Calculated properties

According to SCAN+rVV10, Ir substituting for Cd in wurtzite CdS (P63mc) (1 in 18) has a total magnetic moment per cell of 3 μB and a largest on-site spin moment of 1.741 μB.
At the PBEsol level, Ta substituting for Mg in karrooite (MgTi2O5) (Cmcm) (1 in 6) (remark: doubtful) shows a total magnetic moment per cell of 1 μB.
At the TASK level, Se substituting for Br in KHBr2 (I4/mcm) (1 in 16) shows a total magnetic moment per cell of 1 μB and a largest on-site spin moment of 0.566 μB.
According to HSE06, vanadium-site Ni (Ni_V) in MgV2O4 (I4_1/amd) (1 in every 8 substituted) has a total magnetic moment per cell of 1 μB and a largest on-site spin moment of 1.725 μB.
According to PBEsol, As-site Si (SiAs) in K2Ca2PAs (P4mm) (1 in every 4 substituted) has a total magnetic moment per cell of 1 μB and a largest on-site spin moment of 0.423 μB.
According to HSE06, Ga-site Cd (CdGa) (site 2 of 3) in InGa5PAs5 (P2) (1 in every 10 substituted) (remark: doubtful) has a total magnetic moment per cell of 0.000 μB and a largest on-site spin moment of 0.000 μB.
According to r2SCAN, a neutral Ga vacancy (site 5 of 6) in InGa6P7 (R3m) (42-atom cell) (remark: doubtful: the moment doesn't fit the electron count, so bands are partly filled on this k-mesh) has a total magnetic moment per cell of 2.103 μB and a largest on-site spin moment of 0.324 μB.
According to BEEF-vdW, Ag-site Nb (NbAg) in AgAlS2 (P3m1) (1 in every 9 substituted) has a total magnetic moment per cell of 3.987 μB and a largest on-site spin moment of 1.950 μB.
At the TASK level, Te-site Sn (SnTe) in rock-salt PbTe (1 in every 16 substituted) (remark: doubtful: the moment doesn't fit the electron count, so bands are partly filled on this k-mesh) shows a total magnetic moment per cell of 1 μB and a largest on-site spin moment of 0.300 μB.
According to vdW-DF-cx, Se-site Bi (BiSe) (site 3 of 3) in Cs2La2SSe3 (P3m1) (1 in every 12 substituted) has a total magnetic moment per cell of 1 μB and a largest on-site spin moment of 0.630 μB.
According to MS1, a neutral Nb-on-Li antisite (site 1 of 3) in Li5NbO5 (C2/c) (44-atom cell) has a total magnetic moment per cell of 2 μB and a largest on-site spin moment of 1.064 μB.
According to MS2, P-site Te (TeP) (site 2 of 2) in Ga3PAs2 (P3m1) (doped with 25% tellurium) (remark: doubtful) has a total magnetic moment per cell of 0.232 μB and a largest on-site spin moment of 0.032 μB.
According to MS0, Al-site Ge (GeAl) in BaSr2AlO4F (I4/mcm) (1 in every 4 substituted) has a total magnetic moment per cell of 1 μB and a largest on-site spin moment of 0.211 μB.
According to BLYP, neutral In on the As site (InAs) (site 6 of 7) in In5Al2As7 (P1) (supercell size: 28 atoms) (remark: doubtful) has a total magnetic moment per cell of 0.216 μB and a largest on-site spin moment of 0.060 μB.
At the r²SCAN+rVV10 level, Ag-site Pb (PbAg) (5-fold site) in Ag2Cr2O7 (P-1) (1 in every 8 substituted) shows a total magnetic moment per cell of 1 μB and a largest on-site spin moment of 0.718 μB.
At the PBEsol+SOC level, the neutral Se vacancy (VSe) in a sheet of PdSeO3 (supercell size: 40 atoms) shows a total magnetic moment per cell of 1.996 μB, a largest on-site spin moment of 0.390 μB and a maximum absolute m_orb over all atomic sites of 0.049 μB.
At the r2SCAN level, Ru-site Mn (MnRu) in La5Ru3Al2 (I2_13) (1 in every 12 substituted) (remark: doubtful) shows a total magnetic moment per cell of 0.982 μB.
According to PBEsol, O-site H (HO) in LiFeC2O6 (R-3) (1 in every 24 substituted) (remark: not the ground state) has a total magnetic moment per cell of 19 μB and a largest on-site spin moment of 3.895 μB.
At the r²SCAN+D3(BJ) level, the neutral Sb vacancy (VSb) in Cs4RbCuSb2 (R-3m) (supercell size: 32 atoms) shows a total magnetic moment per cell of 1 μB and a largest on-site spin moment of 0.044 μB.
At the r2SCAN level, Te-site Sb (SbTe) (next to 4 Zn) in HgZn2S2Te (P3m1) (1 in every 8 substituted) (remark: doubtful) shows a total magnetic moment per cell of 0.333 μB and a largest on-site spin moment of 0.080 μB.
According to PBEsol, the neutral Cl vacancy (VCl) in rock-salt NaCl (Fm-3m) (supercell size: 32 atoms) has a total magnetic moment per cell of 1 μB and a largest on-site spin moment of 0.012 μB.
At the PBEsol+U level, Ti-site Sb (SbTi) in Ba2ZrTiO6 (P4mm) (1 in every 4 substituted) shows a total magnetic moment per cell of 1 μB and a largest on-site spin moment of 0.541 μB.
At the PBEsol+SOC level, a neutral Rh self-interstitial (Rh_i) in CsRhSe2 (P-3m1) (supercell size: 36 atoms) shows a total magnetic moment per cell of 0.973 μB, a largest on-site spin moment of 0.333 μB and a maximum absolute m_orb over all atomic sites of 0.038 μB.
According to LDA, a neutral As-on-Se antisite in Tl3AsSe3 (R3m) (28-atom cell) (remark: doubtful: the moment doesn't fit the electron count, so bands are partly filled on this k-mesh) has a total magnetic moment per cell of 0.683 μB and a largest on-site spin moment of 0.122 μB.
At the r2SCAN level, Ti-site Nb (NbTi) (site 1 of 2) in Cu2Ti3O8 (C2/m) (1 in every 6 substituted) (remark: not the ground state) shows a total magnetic moment per cell of 3 μB and a largest on-site spin moment of 0.582 μB.
According to BEEF-vdW, the neutral O vacancy (VO) (next to 1 Mn and 1 W) in Ba3Mn2WO9 (P-3m1) (supercell size: 30 atoms) (remark: doubtful: the moment doesn't fit the electron count, so bands are partly filled on this k-mesh) has a total magnetic moment per cell of 16.24 μB and a largest on-site spin moment of 3.895 μB.
At the HSE06 level, Co2P (Cm) shows a total magnetic moment per cell of 17 μB and a largest on-site spin moment of 1.839 μB.
According to PBEsol, Co substituting for Mg (6-fold site) in Mg2SiO4 (Cmc21) (5% Co) has a total magnetic moment per cell of 3 μB and a largest on-site spin moment of 2.446 μB.
According to EV93, Mg-site Au (AuMg) (site 2 of 2) in β-MgMoO4 (1 in every 4 substituted) has a total magnetic moment per cell of 1 μB and a largest on-site spin moment of 0.525 μB.
At the r²SCAN+D3(BJ) level, a neutral Cu interstitial in SnAl2O4 (Ama2) (42-atom cell) shows a total magnetic moment per cell of 1 μB and a largest on-site spin moment of 0.181 μB.
At the PBEsol+SOC level, N-site S (SN) (site 1 of 3) in SrMg2CrN4 (Pmn2_1) (1 in every 16 substituted) shows a total magnetic moment per cell of 0.997 μB, a largest on-site spin moment of 0.750 μB and a maximum absolute m_orb over all atomic sites of 0.004 μB.
According to PBEsol+SOC, Mn substituting for Ta in Ta2O5 (Pmmn) (25% Mn) has a total magnetic moment per cell of 1.999 μB, a largest on-site spin moment of 1.950 μB and a maximum absolute m_orb over all atomic sites of 0.027 μB.